## amorphous ternary oxide containing indium and gallium in a mole ratio of 3 to 1, O atom (bonded to 2 In and 1 Ga at 1.80 to 2.34 Å), defect-free, melt-quenched sample 5
HSE06 on r²SCAN geometries results
remark: such values missed their lab check; a learned potential made the glass; the sign means little, as η is near 1
nuclear quadrupole coupling constant C_Q of ¹⁷O: 3.63 MHz

## amorphous In-Ga-Zn oxide (In:Ga:Zn = 2:3:1), O atom (bonded to 2 Ga and 2 Zn; 2.68 Å from the defect) at an O vacancy (charge 0; the missing O was bonded to 1 In and 2 Ga; nearest metals Ga at 1.6 Å, In at 1.7 Å, Ga at 2.2 Å, Zn at 2.9 Å and In at 3.1 Å)
r²SCAN results
remark: such values missed their lab check; a learned potential made the glass
nuclear quadrupole coupling constant C_Q of ¹⁷O: 2.89 MHz
EFG tensor asymmetry: 0.78

## amorphous ternary oxide containing indium and zinc in a mole ratio of 1 to 5, O atom (bonded to 1 In and 3 Zn; 2.95 Å from the defect) at interstitial H (charge -1; as a hydroxyl; nearest metals Zn at 2.5 Å, Zn at 2.5 Å, Zn at 2.5 Å, Zn at 2.6 Å and Zn at 3.1 Å)
r²SCAN results
remark: such values missed their lab check; a learned potential made the glass; it may ionize in a larger cell; metals trap two of the electrons, and in HSE06 such forms are almost never as stable as charge +1; the sign means little, as η is near 1
nuclear quadrupole coupling constant C_Q of ¹⁷O: 1.59 MHz
EFG tensor asymmetry: 0.93

## amorphous phase of In-Ga-Zn-O with 5:1:3 cation stoichiometry, O atom (bonded to 4 In; 2.82 Å from the defect) at an O vacancy (charge +2; the missing O was bonded to 1 In and 3 Zn; nearest metals Zn at 2.2 Å, In at 2.2 Å, Zn at 2.3 Å, Zn at 2.3 Å and In at 2.8 Å)
r²SCAN results
remark: such values missed their lab check; a learned potential made the glass; the sign means little, as η is near 1
nuclear quadrupole coupling constant C_Q of ¹⁷O: -2.40 MHz
EFG tensor asymmetry: 0.94

## a-In₂O₃, O atom (bonded to 4 In; 3.72 Å from the defect) at interstitial H (charge -1; as H on metal; nearest metals In at 2.1 Å, In at 2.2 Å, In at 2.4 Å, In at 2.5 Å and In at 3.2 Å)
HSE06 on r²SCAN geometries results
remark: such values missed their lab check; a learned potential made the glass; usually not the lowest form at this charge; includes a lasting rearrangement of the glass
nuclear quadrupole coupling constant C_Q of ¹⁷O: -3.16 MHz

## amorphous ternary oxide containing gallium and zinc in a mole ratio of 5 to 1, O atom (neighbours Ga at 1.82 Å (which has 4 O), Ga at 1.91 Å (5 O), Ga at 1.95 Å (5 O); 3.56 Å from the defect) at an O vacancy holding one H (charge -1; as H on metal; the missing O was bonded to 3 Ga; nearest metals Ga at 1.8 Å, Ga at 1.8 Å, Ga at 2.5 Å, Ga at 3.4 Å and Ga at 3.7 Å)
HSE06 on r²SCAN geometries results
remark: such values missed their lab check; a learned potential made the glass; metals trap two of the electrons
nuclear quadrupole coupling constant C_Q of ¹⁷O: 5.33 MHz
EFG tensor asymmetry: 0.41

## amorphous ternary oxide containing indium and zinc in a mole ratio of 1 to 1, O atom (bonded to 4 In; 3.18 Å from the defect) at interstitial H (charge -1; as H on metal; nearest metals In at 1.8 Å, In at 2.7 Å, Zn at 2.9 Å, In at 2.9 Å and Zn at 3.5 Å)
HSE06 on r²SCAN geometries results
remark: such values missed their lab check; a learned potential made the glass; the structure isn't a minimum in HSE06; usually not the lowest form at this charge
nuclear quadrupole coupling constant C_Q of ¹⁷O: 2.26 MHz

## amorphous In-Ga oxide (In:Ga = 1:1), O atom (of a hydroxyl; neighbours Ga at 1.89 Å (which has 4 O), In at 2.16 Å (5 O), In at 2.61 Å (6 O); H at 1.040 Å; 1.04 Å from the defect) at interstitial H (charge +1; as a hydroxyl; nearest metals Ga at 2.4 Å, Ga at 2.7 Å, In at 2.8 Å, In at 2.8 Å and In at 2.8 Å)
r²SCAN results
remark: such values missed their lab check; a learned potential made the glass
nuclear quadrupole coupling constant C_Q of ¹⁷O: 3.53 MHz
EFG tensor asymmetry: 0.52

## amorphous ternary oxide containing indium and gallium in a mole ratio of 2 to 1, O atom (bonded to 3 In and 1 Ga at 1.90 to 2.31 Å), defect-free, melt-quenched sample 5
HSE06 on r²SCAN geometries results
remark: such values missed their lab check; a learned potential made the glass
nuclear quadrupole coupling constant C_Q of ¹⁷O: -2.55 MHz

## amorphous In-Ga-Zn oxide (In:Ga:Zn = 3:2:1), O atom (bonded to 2 In, 1 Ga and 1 Zn; to 2 In and 1 Ga without the defect; 3.01 Å from the defect) at an O vacancy holding one H (charge +1; as H on metal; the missing O was bonded to 1 In, 1 Ga and 1 Zn; nearest metals Ga at 1.8 Å, In at 2.1 Å, Zn at 2.3 Å, Ga at 3.1 Å and In at 3.7 Å)
r²SCAN results
remark: such values missed their lab check; a learned potential made the glass; the sign means little, as η is near 1
nuclear quadrupole coupling constant C_Q of ¹⁷O: 2.95 MHz
EFG tensor asymmetry: 0.99

## amorphous phase of In-Ga-Zn-O with 4:1:1 cation stoichiometry, O atom (bonded to 1 In, 1 Ga and 1 Zn; 3.36 Å from the defect) at an O vacancy (charge 0; the missing O was bonded to 3 In and 1 Zn; nearest metals In at 1.9 Å, In at 2.2 Å, Zn at 2.5 Å, In at 2.6 Å and Ga at 3.2 Å)
r²SCAN results
remark: such values missed their lab check; a learned potential made the glass
nuclear quadrupole coupling constant C_Q of ¹⁷O: 4.60 MHz
EFG tensor asymmetry: 0.41

## amorphous Ga-Zn oxide (Ga:Zn = 1:1), O atom (bonded to 3 Ga; to 2 Ga without the defect; 2.60 Å from the defect) at interstitial H (charge -1; as H on metal; nearest metals Ga at 1.5 Å, Zn at 2.1 Å, Ga at 2.7 Å, Zn at 2.9 Å and Ga at 3.1 Å)
r²SCAN results
remark: such values missed their lab check; a learned potential made the glass; usually not the lowest form at this charge; includes a lasting rearrangement of the glass; the sign means little, as η is near 1
nuclear quadrupole coupling constant C_Q of ¹⁷O: 3.51 MHz
EFG tensor asymmetry: 0.98

## amorphous phase of In-Ga-Zn-O with 3:1:1 cation stoichiometry, O atom (of a hydroxyl; neighbours Ga at 1.93 Å (which has 5 O), Ga at 2.11 Å (6 O), In at 2.62 Å (6 O); H at 0.982 Å; 0.98 Å from the defect) at interstitial H (charge +1; as a hydroxyl; nearest metals Ga at 2.4 Å, In at 2.6 Å, Ga at 2.6 Å, In at 2.9 Å and In at 2.9 Å)
LAK on r²SCAN geometries results
remark: such values missed their lab check; a learned potential made the glass
nuclear quadrupole coupling constant C_Q of ¹⁷O: -4.81 MHz
EFG tensor asymmetry: 0.80

## amorphous In-Ga-Zn oxide (In:Ga:Zn = 1:4:1), O atom (bonded to 3 Ga and 1 Zn; to 2 Ga and 1 Zn without the defect; 3.26 Å from the defect) at an O vacancy holding two H (charge +2; as one H on metal and a hydroxyl; the missing O was bonded to 2 Ga and 1 Zn; nearest metals Ga at 1.8 Å, Ga at 1.9 Å, Zn at 2.6 Å, Ga at 2.9 Å and Ga at 3.7 Å)
r²SCAN results
remark: such values missed their lab check; a learned potential made the glass
nuclear quadrupole coupling constant C_Q of ¹⁷O: 2.34 MHz
EFG tensor asymmetry: 0.69

## amorphous In-Ga-Zn oxide (In:Ga:Zn = 2:1:2), O atom (bonded to 1 In, 1 Ga and 2 Zn; to 1 In and 2 Zn without the defect; 3.92 Å from the defect) at an O vacancy holding one H (charge -1; as H on metal; the missing O was bonded to 1 Ga and 3 Zn; nearest metals Zn at 1.7 Å, Ga at 2.1 Å, Zn at 2.5 Å, Zn at 2.8 Å and In at 2.8 Å)
HSE06 on r²SCAN geometries results
remark: such values missed their lab check; a learned potential made the glass; it may ionize in a larger cell; metals trap two of the electrons, and in HSE06 such forms are almost never as stable as charge +1
nuclear quadrupole coupling constant C_Q of ¹⁷O: 1.84 MHz

## amorphous ternary oxide containing indium and zinc in a mole ratio of 1 to 3, O atom (bonded to 1 In and 3 Zn; 3.71 Å from the defect) at interstitial H (charge -1; as a hydroxyl; nearest metals Zn at 2.3 Å, Zn at 2.5 Å, Zn at 2.7 Å, In at 2.7 Å and In at 2.7 Å)
HSE06 on r²SCAN geometries results
remark: such values missed their lab check; a learned potential made the glass; it may ionize in a larger cell; metals trap two of the electrons, and in HSE06 such forms are almost never as stable as charge +1
nuclear quadrupole coupling constant C_Q of ¹⁷O: 1.38 MHz